Simulation summary

- bare Ru(0001) vs. a-SiO2 (4.1 OH/nm²), initial uptake of RuO4 after the inhibitor acetic acid (100 Pa; a layer with a one-molecule gap in each cell wherever it stays), precursor at 10 Pa: transition-state theory on optB88-vdW//r²SCAN+rVV10 (no better than guessing on published processes) (remark: r2SCAN+rVV10 missed its lab check on sticking probabilities; first steps on ideal surfaces, not a film's selectivity; one patch of a glass that a learned potential made; the slab has a lower form; this approach missed its lab check on selectivity; uptake on Ru(0001) is rough) log10 of the relative uptake rate on Ru(0001) versus SiO2 at 150 °C 13.4